amorphous InGaZnO4 with a low mass density of 5.53 g cm⁻³, In atom (bonded to 5 O at 2.07 to 2.24 Å), quenched sample no. 7, free of defects by r²SCAN with semicore states (remark: such values missed their lab check, which had only other elements; a learned potential made the glass) → quadrupole coupling C_Q of ¹¹⁵In 329 MHz